| crystal | system | method | remark | Arrhenius activation energy of desorption of the gaseous product (250 °C) [eV] | log10 of the rate constant of desorption of the gaseous product in s⁻¹ (250 °C) |
|---|---|---|---|---|---|
| methylated amorphous SiO2 (a model of SiOCH), with 2.8 Si-CH3 and 1.4 OH per nm² | reaction O-H* + RuCp2 → O-Ru(C5H5)* + CpH (RuCp2 = bis(cyclopentadienyl)ruthenium), 1.45 nm² cell, gas at 10 Pa | transition-state theory on ωB97M-V//r²SCAN+rVV10 | not checked against measurements; one patch of a glass that a learned potential made; the slab may have a lower form | 1.26 | 6.4 |